Calculated properties

Task: estimate the DFT-r2SCAN result for Ba$_2$EuCmO$_6$ (Fm$\bar{3}$m).
Answer: mean Bader basin volume (Ba) 24.9 Å³, mean Bader basin volume (Eu) 13.9 Å³, mean Bader basin volume (Cm) 14.2 Å³ and mean Bader basin volume (O) 15.0 Å³

Task: estimate the DFT-r2SCAN result for Sr2MgAu4In3 (P-4m2).
Answer: mean Bader basin volume (Sr) 20.8 Å³, mean Bader basin volume (Mg) 8.0 Å³, mean Bader basin volume (Au) 32.5 Å³ and mean Bader basin volume (In) 23.1 Å³

Q: What does r²SCAN+U give for Pu$_2$Ti$_2$O$_7$ (C2/m)?
A: The mean Bader basin volume (Pu) is 19.8 Å³, the mean Bader basin volume (Ti) is 8.1 Å³ and the mean Bader basin volume (O) is 17.1 Å³.

Q: What does r²SCAN+U give for K$_4$LiNp$_3$O$_{12}$ (I4/mmm)?
A: The mean Bader basin volume (K) is 18.5 Å³, the mean Bader basin volume (Li) is 4.1 Å³, the mean Bader basin volume (Np) is 13.6 Å³ and the mean Bader basin volume (O) is 15.7 Å³.

Q: What does DFT-r2SCAN give for ordered Sr$_{0.5}$Ca$_{0.5}$Pt$_4$B (P6/mmm)?
A: The mean Bader basin volume (Sr) is 17.4 Å³, the mean Bader basin volume (Ca) is 12.4 Å³, the mean Bader basin volume (Pt) is 19.4 Å³ and the mean Bader basin volume (B) is 6.1 Å³.

Task: estimate the r²SCAN+rVV10 result for C$_5$H$_7$ClNO$_4$PZn (P2$_1$/c).
Answer: mean Bader basin volume (Cl) 33.7 Å³

Task: estimate the DFT-r2SCAN result for Y$_3$CSe (C2/c).
Answer: mean Bader basin volume (Y) 21.7 Å³, mean Bader basin volume (C) 21.9 Å³ and mean Bader basin volume (Se) 31.8 Å³

Q: What does DFT-r2SCAN give for Ag2Au6In (C2/m)?
A: The mean Bader basin volume (Ag) is 15.8 Å³, the mean Bader basin volume (Au) is 18.9 Å³ and the mean Bader basin volume (In) is 15.8 Å³.

Task: estimate the r²SCAN+rVV10 result for AgInS$_2$ (silver indium sulfide) (Pmn2$_1$).
Answer: mean Bader basin volume (Ag) 22.3 Å³, mean Bader basin volume (In) 19.7 Å³ and mean Bader basin volume (S) 28.1 Å³

Task: estimate the DFT-r2SCAN result for VMo$_2$B$_2$ (P4/mbm).
Answer: mean Bader basin volume (V) 9.3 Å³, mean Bader basin volume (Mo) 13.2 Å³ and mean Bader basin volume (B) 9.1 Å³

Task: estimate the r²SCAN+rVV10 result for ZrI$_2$ (zirconium diiodide) (P$\bar{1}$).
Answer: mean Bader basin volume (Zr) 18.3 Å³ and mean Bader basin volume (I) 42.6 Å³

Q: What does r²SCAN+rVV10 give for Li(O2)4 (P2/m)?
A: The mean Bader basin volume (Li) is 3.0 Å³ and the mean Bader basin volume (O) is 12.7 Å³.

Q: What does DFT-r2SCAN give for LaYRu (P2$_1$/c)?
A: The mean Bader basin volume (La) is 27.7 Å³, the mean Bader basin volume (Y) is 22.1 Å³ and the mean Bader basin volume (Ru) is 38.2 Å³.

Q: What does DFT-r2SCAN give for CaMg5Sn6 (C2/m)?
A: The mean Bader basin volume (Ca) is 15.0 Å³, the mean Bader basin volume (Mg) is 8.0 Å³ and the mean Bader basin volume (Sn) is 41.0 Å³.

Task: estimate the DFT-r2SCAN result for BaI$_2$F$_8$ (I$\bar{4}$).
Answer: mean Bader basin volume (Ba) 24.1 Å³, mean Bader basin volume (I) 26.0 Å³ and mean Bader basin volume (F) 16.1 Å³

Task: estimate the DFT-r2SCAN result for Y2Cu2Al3 (C2/m).
Answer: mean Bader basin volume (Y) 16.5 Å³, mean Bader basin volume (Cu) 23.7 Å³ and mean Bader basin volume (Al) 16.6 Å³